{"formula": "HfZrO4", "sg": "P21", "case": "Ti on Hf's site, an ordered alloy", "xc": "DD-RSH-CAM", "d_min(Ti–O), q = -2 [Å]": 2.16, "magnitude of the Ti displacement from its lattice site for defect charge -2 [Å]": 0.05}
{"formula": "YAG (Y3Al5O12)", "sg": "No. 230", "case": "interstitial Ti", "xc": "DFT-r2SCAN", "d_min(Ti–O), q = +4 [Å]": 1.80, "d_min(Ti–O), q = +3 [Å]": 1.80, "d_min(Ti–O), q = +2 [Å]": 1.93, "d_min(Ti–O), q = +1 [Å]": 2.09, "d_min(Ti–O), q = 0 [Å]": 2.09}
{"formula": "HfO2", "sg": "P42/nmc", "case": "interstitial Ti", "xc": "DFT-r2SCAN", "d_min(Ti–O), q = +4 [Å]": 1.91, "d_min(Ti–O), q = +3 [Å]": 1.92, "d_min(Ti–O), q = +2 [Å]": 2.10, "d_min(Ti–O), q = +1 [Å]": 2.15, "d_min(Ti–O), q = 0 [Å]": 2.16}
{"formula": "B-Ta2O5", "case": "interstitial Ti", "xc": "DFT-r2SCAN", "remark": "this charge state isn't settled", "d_min(Ti–O), q = +2 [Å]": 1.97, "d_min(Ti–O), q = +1 [Å]": 1.98, "d_min(Ti–O), q = 0 [Å]": 2.00}
{"formula": "fluorite CeO2", "case": "interstitial Ti", "xc": "DFT-r2SCAN", "remark": "this charge state isn't settled", "d_min(Ti–O), q = +5 [Å]": 1.87}
{"formula": "lead zirconium oxide PbZrO3", "sg": "No. 55", "case": "Ti atom occupying a Zr lattice site", "xc": "DFT-r2SCAN", "remark": "this charge state isn't settled", "d_min(Ti–O), q = -3 [Å]": 1.98, "magnitude of the Ti displacement from its lattice site for defect charge -3 [Å]": 0.02}
{"formula": "LiNbO3-type LiTaO3", "case": "Ti atom occupying a Ta lattice site", "xc": "DD-RSH-CAM", "remark": "this charge state isn't settled", "d_min(Ti–O), q = +3 [Å]": 1.76, "magnitude of the Ti displacement from its lattice site for defect charge +3 [Å]": 0.61, "d_min(Ti–O), q = +2 [Å]": 1.78, "magnitude of the Ti displacement from its lattice site for defect charge +2 [Å]": 0.42, "d_min(Ti–O), q = -1 [Å]": 1.85, "magnitude of the Ti displacement from its lattice site for defect charge -1 [Å]": 0.05}
{"formula": "rutile SnO2", "sg": "P42/mnm", "case": "Ti on Sn's site", "xc": "DFT-r2SCAN", "d_min(Ti–O), q = +1 [Å]": 1.85, "magnitude of the Ti displacement from its lattice site for defect charge +1 [Å]": 0.19}
{"formula": "α-Ga2O3", "case": "interstitial Ti", "xc": "DFT-r2SCAN", "d_min(Ti–O), q = +3 [Å]": 2.01, "d_min(Ti–O), q = +2 [Å]": 2.01}
{"formula": "B-Nb2O5", "sg": "C2/c", "case": "Ti on Nb's site", "xc": "DD-RSH-CAM", "d_min(Ti–O), q = +3 [Å]": 1.78, "magnitude of the Ti displacement from its lattice site for defect charge +3 [Å]": 0.49, "d_min(Ti–O), q = +2 [Å]": 1.83, "magnitude of the Ti displacement from its lattice site for defect charge +2 [Å]": 0.55, "d_min(Ti–O), q = -1 [Å]": 1.73, "magnitude of the Ti displacement from its lattice site for defect charge -1 [Å]": 0.04}
{"formula": "dysprosium oxide Dy2O3", "sg": "No. 206", "case": "Ti atom occupying a Dy lattice site, Wyckoff 8a site, 6-fold coordinated by O, mean neighbour distance 2.28 Å", "xc": "DD-RSH-CAM", "d_min(Ti–O), q = +1 [Å]": 1.98, "magnitude of the Ti displacement from its lattice site for defect charge +1 [Å]": 0.02, "d_min(Ti–O), q = 0 [Å]": 2.11, "magnitude of the Ti displacement from its lattice site for defect charge 0 [Å]": 0.00, "d_min(Ti–O), q = -1 [Å]": 2.26, "magnitude of the Ti displacement from its lattice site for defect charge -1 [Å]": 0.00}
{"formula": "zinc indium gallium oxide ZnInGaO4", "sg": "No. 160", "case": "Ti atom occupying an In lattice site", "xc": "DFT-HSE06", "d_min(Ti–O), q = +1 [Å]": 1.96, "magnitude of the Ti displacement from its lattice site for defect charge +1 [Å]": 0.07}